transition-state theory on r2SCAN+rVV10 predicts that the reaction Si-O + H2S → Si-SH + H-O of one molecule with one Si-O bond in organosilicate glass (SiCOH) with one methyl group to each Si (modelled as Si22C22O33H66) (at one 1.62 Å bond picked as typical, with the attacked Si bonded to 3 O and 1 C, and the leaving O to 2 Si at an angle of 148° to the bond) (remark: not checked against measurements; the glass is a bond-switching model; rough, as the saddle's unstable mode wasn't resolved; no tunnelling or back reaction) has a lg A at 25 °C (prefactor A in s⁻¹, incl. ZPVE contribution) of 11.0, a log₁₀ of the elementary-step rate constant in s⁻¹ once the molecule has reached the bond, at 400 °C of -4.4, a common logarithm of the rate per bond in s⁻¹ at sorption equilibrium with 1 bar of gas at 400 °C of -8.7, a lg A at 400 °C (prefactor A in s⁻¹, incl. ZPVE contribution) of 11.4, a log₁₀ of the elementary-step rate constant in s⁻¹ once the molecule has reached the bond, at 900 °C of 2.4 and a common logarithm of the rate per bond in s⁻¹ at sorption equilibrium with 1 bar of gas at 900 °C of -2.7.

transition-state theory on r2SCAN+rVV10 predicts that the reaction Si-CH3 + HBr → Si-Br + CH4 of one molecule with one Si-CH3 bond in hydrogenated amorphous silicon carbide (a-SiC:H, 42 at.% H, Si40C44H60 cell) (at one 1.89 Å bond picked as typical, with the attacked Si bonded to 3 C and 1 Si, and the leaving C to 3 H and 1 Si at angles of 107°, 107° and 119° to the bond) (remark: not checked against measurements; the glass is a bond-switching model; the highest of 2 saddles; rough, as the saddle's unstable mode wasn't resolved; no tunnelling or back reaction) has a lg A at 25 °C (prefactor A in s⁻¹, incl. ZPVE contribution) of 9.9, a log₁₀ of the elementary-step rate constant in s⁻¹ once the molecule has reached the bond, at 400 °C of -3.7, a common logarithm of the rate per bond in s⁻¹ at sorption equilibrium with 1 bar of gas at 400 °C of -6.6, a lg A at 400 °C (prefactor A in s⁻¹, incl. ZPVE contribution) of 10.9, a log₁₀ of the elementary-step rate constant in s⁻¹ once the molecule has reached the bond, at 900 °C of 2.7 and a common logarithm of the rate per bond in s⁻¹ at sorption equilibrium with 1 bar of gas at 900 °C of -1.6.

transition-state theory on r2SCAN+rVV10 gives the reaction P=O + HCl → P(Cl)-OH of one molecule with one P=O bond in BPSG with an atomic ratio B:P:Si = 3:2:14 (modeled as Si28B6P4O75) (at one representative 1.45 Å bond, attacked P with P–O bond lengths of 1.45, 1.57, 1.57 and 1.58 Å, double-bonded O bound to 1 P) (remark: not checked against measurements; the glass is a bond-switching model; no tunnelling or back reaction) a lg A at 25 °C (prefactor A in s⁻¹, incl. ZPVE contribution) of 10.4, a log₁₀ of the elementary-step rate constant in s⁻¹ once the molecule has reached the bond, at 400 °C of 0.0, a common logarithm of the rate per bond in s⁻¹ at sorption equilibrium with 1 bar of gas at 400 °C of -3.0, a lg A at 400 °C (prefactor A in s⁻¹, incl. ZPVE contribution) of 11.2, a log₁₀ of the elementary-step rate constant in s⁻¹ once the molecule has reached the bond, at 900 °C of 5.1 and a common logarithm of the rate per bond in s⁻¹ at sorption equilibrium with 1 bar of gas at 900 °C of 0.4.

transition-state theory on r2SCAN+rVV10 gives the reaction Ge-Se + HF → Ge-F + H-Se of one molecule with one Ge-Se bond in GeSe with an amorphous structure (single typical bond, r = 2.4 Å, nearest neighbors 2 Se + 2 Ge for the attacked Ge and 2 Ge for the leaving Se, θ(Ge–Se–Ge) = 96°) (remark: not checked against measurements; a learned potential made the glass; the attacked bond doesn't fully break; no tunnelling or back reaction) a lg A at 900 °C (prefactor A in s⁻¹, incl. ZPVE contribution) of 13.2.